{"formula": "molybdenum tetraphosphide", "sg": "C2/m, no. 12", "xc": "PBEsol", "heat of formation [eV/atom]": -0.36}
{"formula": "Zr2Pt2GaSb", "sg": "I-42d", "case": "+1.6% uniaxial strain along [110]", "xc": "PBEsol", "remark": "doubtful", "mean clamped-ion dielectric constant": 17.79, "polarization-averaged long-wavelength refractive index": 4.218}
{"formula": "ordered TaW₀.₅Mo₀.₅", "sg": "Fm-3m, no. 225", "xc": "PBEsol", "min. optical phonon freq. at Γ (imag. as negative) [1/cm]": 167.9}
{"formula": "Al2SiGeP2", "sg": "Cm", "xc": "r2SCAN+D3(BJ)", "computed band gap [eV]": 1.06}
{"formula": "ordered SrS₀.₂Se₀.₈", "sg": "I4/mmm, no. 139", "case": "3 GPa", "xc": "PBEsol", "mean atomic volume [A^3/atom]": 27.5}
{"formula": "ZnScAsSe", "sg": "R3m, no. 160", "xc": "HSE06", "computed Eg (direct) [eV]": 2.651, "hole effective mass mh* harmonically averaged over directions [m_0]": 1.497}
{"formula": "CdSc₄C₂S", "sg": "P-6m2, no. 187", "xc": "optPBE-vdW", "density of states within about 0.2 eV of the Fermi energy [states/eV per atom]": 0.624}
{"formula": "ordered Al₀.₂Sc₀.₄In₀.₄N", "sg": "Imm2, no. 44", "xc": "r²SCAN", "crystal density [g cm⁻³]": 6.108, "mean NN distance [Å]": 2.191, "lattice constant a [Å]": 3.167, "b [Å]": 4.521, "cell length c [Å]": 15.82, "mean bond length between the Al site and its 6 nearest neighbours [Å]": 2.173}
{"formula": "Ti₂InN", "sg": "R3m, no. 160", "xc": "r²SCAN", "phonon-limited in-plane resistivity ρab at 300 K [uOhm cm]": 26.91, "ρc (phonon-limited, 300 K) [uOhm cm]": 73.73, "electron-phonon coupling parameter": 0.420, "electronic mean free path at T = 300 K [nm]": 5.461}
{"formula": "NbVS₃Te", "sg": "P3m1, no. 156", "xc": "LDA", "density of states within about 0.2 eV of the Fermi energy [states/eV per atom]": 0.786, "spin polarization around the Fermi energy [%]": -0.35, "largest local magnetic moment (spin contribution) [Bohr magnetons]": 0.403}
{"formula": "RuIr₃", "sg": "P4/mmm, no. 123", "case": "lattice parameters set to FeIr₃ values", "xc": "r²SCAN", "computed band gap [eV]": 0.00}
{"formula": "ordered MgSnSe₁.₅Te₀.₅", "sg": "Cm, no. 8", "case": "lattice parameters set to Mg₂Pb₂Se₃Te values", "xc": "r²SCAN", "computed Eg (direct) [eV]": 1.004}
{"formula": "B₄NP₂As", "sg": "Pmm2, no. 25", "xc": "PET-OMAD-S (machine-learned potential)", "bulk modulus B0 [GPa]": 177}
{"formula": "B₅N₂P₂As", "sg": "I-4m2, no. 119", "case": "ε_[001] = -3%, uniaxial", "xc": "HSE06", "mean atomic volume [A^3/atom]": 9.3}
{"formula": "Cs4H4TeS3", "sg": "Cm", "case": "on the lattice of Rb4H4TeS3", "xc": "r²SCAN", "min. optical phonon freq. at Γ (imag. as negative) [1/cm]": 10.79}
{"formula": "HfZr₂S₃Te₃", "sg": "Cm, no. 8", "xc": "r2SCAN+rVV10+SOC", "remark": "doubtful: it includes the strain energy of another functional's geometry", "heat of formation [eV/atom]": -1.44}